Computed values

β-SrGe(PO4)2 / r²SCAN / CBM effective mass 0.66 m_e
YAlO3 in Pnma / r2SCAN, without spin-orbit coupling, over all directions / CBM effective mass 2.04 m_e
Nb2AsO6F in Imma, no. 74 / HSE06 with spin-orbit coupling where it matters, over all directions / CBM effective mass 0.77 m_e
Cu2ZnSiSe2S2 in C2, no. 5 / HSE06 with spin-orbit coupling where it matters, over all directions / CBM effective mass 0.22 m_e